Calculated properties

Q: What does DFT (PBE) give for the point defect V_Se^× (site 2 of 3) in Sn4S5Se3 (Cm) (relative to the pure elements, supercell of 24 atoms) (remark: doubtful: it includes the strain energy of another functional's geometry)?
A: The formation energy is 1.0 eV.

Q: What does DFT (PBEsol) give for the point defect Lu_La^× (site 2 of 2) in La2Y2Lu2O9 (P3m1) (relative to the pure elements, supercell of 45 atoms) (remark: doubtful: it includes the strain energy of another functional's geometry)?
A: The formation energy is -0.3 eV.

Q: What does DFT (PBEsol) give for the point defect V_N^× (site 3 of 4) in YSc2N3 (P2/m) (relative to the pure elements, supercell of 24 atoms)?
A: The formation energy is 3.5 eV.

Task: estimate the DFT (PBEsol) result for a neutral O vacancy (site 8 of 8) in ZrTi3O8 (Pm) (24-atom cell, from the pure elements).
Answer: formation energy 5.3 eV

Q: What does PET-OMat-S (machine-learned potential) give for the point defect V_Si^× (next to 1 Mo, 5 Si and 4 W) in W2MoGeSi5 (Cm) (relative to the pure elements, supercell of 27 atoms)?
A: The formation energy is 2.3 eV.

Q: What does DFT (PBE) give for a neutral Al-on-P antisite in Al2PAs (R-3m) (52-atom cell, from the pure elements)?
A: The formation energy is 1.8 eV.

Task: estimate the PET-OMat-S (machine-learned potential) result for the point defect V_N^× (site 1 of 6) in AlB5N6 (Cm) (relative to the pure elements, supercell of 36 atoms) (remark: doubtful: it includes the strain energy of another functional's geometry).
Answer: formation energy 6.2 eV

Task: estimate the DFT (PBEsol) result for the point defect V_B^× (next to 3 N) in B6PN5 (P31m) (relative to the pure elements, supercell of 36 atoms).
Answer: formation energy 3.8 eV

Task: estimate the DFT (PBEsol) result for the point defect V_Si^× (site 3 of 8) in GeSi8C3 (P3m1) (relative to the pure elements, supercell of 36 atoms) (remark: doubtful).
Answer: formation energy -0.4 eV

Task: estimate the DFT (r2SCAN) result for the point defect V_N^× (next to 6 Hf) in Hf3InN4 (Pm-3m) (relative to the pure elements, supercell of 32 atoms) (remark: doubtful).
Answer: formation energy 3.2 eV

Task: estimate the r²SCAN+D3(BJ) result for a neutral Y vacancy (site 2 of 2) in Y2ScGaN4 (R3m) (32-atom cell, from the pure elements) (remark: doubtful: it includes the strain energy of another functional's geometry).
Answer: formation energy 9.1 eV

Q: What does DFT (PBEsol) give for the point defect V_Si^× (site 1 of 3) in GeSi7 (R3) (32-atom simulation cell, Si-rich chemical potentials)?
A: The formation energy is 1.5 eV.

Task: estimate the PET-OMAD-S (machine-learned potential) result for the point defect P_Al^× (next to 2 P and 2 Sb) in GaAl3P2Sb2 (P-4m2) (relative to the pure elements, supercell of 32 atoms).
Answer: formation energy 1.9 eV

Q: What does DFT (PBE) give for the point defect Ag_Ge^× in Li2Ag4SnGe (R-3m) (relative to the pure elements, supercell of 32 atoms) (remark: doubtful: it includes the strain energy of another functional's geometry)?
A: The formation energy is 0.1 eV.

Q: What does DFT (r2SCAN) give for the point defect V_Sb^× in CuAl2-type chromium diantimonide (24-atom simulation cell, Cr-rich chemical potentials) (remark: doubtful: it includes the strain energy of another functional's geometry)?
A: The formation energy is 0.3 eV.

Q: What does DFT (LDA) give for the point defect H_i^× in Sb4S3Te3 (Cm) (relative to the pure elements, supercell of 30 atoms) (remark: doubtful: it includes the strain energy of another functional's geometry)?
A: The formation energy is 0.9 eV.

Q: What does MACE-MPA-0 (machine-learned potential) give for a neutral N vacancy (next to 1 Al, 2 Ga and 1 In) in In3Ga2AlN6 (Cm) (36-atom cell, from the pure elements)?
A: The formation energy is 2.7 eV.

Task: estimate the r²SCAN+D3(BJ) result for the point defect V_Ta^× (site 1 of 2) in Ta2WMoS8 (Pmm2) (relative to the pure elements, supercell of 24 atoms).
Answer: formation energy 6.6 eV

Q: What does DFT (PBEsol) give for the point defect Sb_In^× in InAlSb2 (P-4m2) (relative to the pure elements, supercell of 32 atoms)?
A: The formation energy is 1.5 eV.

Task: estimate the PET-OMAD-S (machine-learned potential) result for the point defect Sn_Hg^× in CdHgSnS4 (I-4) (relative to the pure elements, supercell of 35 atoms).
Answer: formation energy 0.3 eV

Task: estimate the DFT (PBEsol) result for the point defect V_Hf^× in HfN (hafnium mononitride) (P63/mmc) (36-atom simulation cell, Hf-rich chemical potentials).
Answer: formation energy 4.0 eV

Task: estimate the MS2 result for the point defect V_Sn^× in ScLiSn (F-43m) (relative to the pure elements, supercell of 24 atoms) (remark: doubtful: it includes the strain energy of another functional's geometry).
Answer: formation energy 3.6 eV

Task: estimate the DFT (PBEsol) result for the point defect V_Ba^× in BaO2 (barium dioxide) (Immm) (-1.6% biaxial (100) strain, 24-atom supercell, O-rich conditions).
Answer: formation energy 0.5 eV

Task: estimate the r²SCAN+D3(BJ) result for the point defect In_i^× in In3GaSe2S2 (P3m1) (relative to the pure elements, supercell of 32 atoms) (remark: doubtful: it includes the strain energy of another functional's geometry).
Answer: formation energy 1.9 eV

Q: What does MACE-MPA-0 (machine-learned potential) give for the point defect Cu_i^× in CuInSe2 (copper indium selenide) (P-4m2) (relative to the pure elements, supercell of 32 atoms)?
A: The formation energy is 1.1 eV.

Task: estimate the DFT (PBEsol) result for the point defect Al_In^× in AlInN2 (R-3m) (relative to the pure elements, supercell of 28 atoms).
Answer: formation energy -2.6 eV

Task: estimate the DFT (r2SCAN) result for the point defect V_Sb^× in Al3SbP2 (Cc) (relative to the pure elements, supercell of 36 atoms).
Answer: formation energy 3.7 eV

Task: estimate the DFT (r2SCAN) result for a neutral Hf vacancy in LaAgHf2O6 (Pmn21) (40-atom cell, from the pure elements) (remark: doubtful: it includes the strain energy of another functional's geometry).
Answer: formation energy 13.9 eV

Task: estimate the DFT (PBE) result for a neutral Si-on-Ge antisite (6-fold site) in GeSi2N4 (R3m) (28-atom cell, from the pure elements).
Answer: formation energy -2.8 eV

Task: estimate the rSCAN result for the point defect O_i^× in Mg2SnSiO6 (R3) (relative to the pure elements, supercell of 40 atoms) (remark: doubtful: it includes the strain energy of another functional's geometry).
Answer: formation energy 2.3 eV

Task: estimate the DFT (PBE) result for the point defect V_Ga^× in AlGa3As4 (Pm-3m) (relative to the pure elements, supercell of 32 atoms).
Answer: formation energy 1.1 eV

Task: estimate the PBE+D3(BJ) result for a neutral Te vacancy (next to 2 Bi) in BiSb3Te6 (Cm) (30-atom cell, from the pure elements).
Answer: formation energy 1.1 eV